DFT results

We ran r2SCAN+rVV10 on the reaction Cl* + H* → HCl(g) (recombinative desorption) at neighbouring atoms of two dimers in one row (Si-Cl and Si-H) on otherwise H-terminated 1 ML Si on Ge(001)-(2×1) (2.56 nm² surface cell) (remark: the saddle may be that of another motion) and found that its d(Cl–H) at the TS (bond formed) is 1.37 Å, its TS bond length of the Si–H bond that is cleaved is 2.16 Å, its TS bond length of the Si–Cl bond that is cleaved is 3.70 Å and its lower bound on the magnitude of the imaginary frequency at the transition state is 25 cm⁻¹. We ran r2SCAN+rVV10 on the reaction Cl* + H* → HCl(g) (recombinative desorption) with one atom from each of two neighbouring top atoms that aren't dimerised (SiH-Cl and GeH-H) on otherwise H-covered Si(001)-2×1 (2.36 nm² cell) and found that its d(Cl–H) at the TS (bond formed) is 1.94 Å, its TS bond length of the Ge–H bond that is cleaved is 1.80 Å, its TS bond length of the Si–Cl bond that is cleaved is 3.12 Å and its lower bound on the magnitude of the imaginary frequency at the transition state is 610 cm⁻¹.